Compound & Space group & Method & Remark & Formation energy from the elements [eV per atom] \\
\hline
As2MgSi & #156 & LDA & - & -0.11 \\
ordered In0.25Ga0.75Te & #156 & PET-OMat-S+D3(BJ) (machine-learned potential) & - & -0.29 \\
IrTiSi2 & Pmn21 & GGA-PBE & - & -0.56 \\
In2PAs & Cm & RPBE+D3 & doubtful: it includes the strain energy of another functional's geometry & -0.26 \\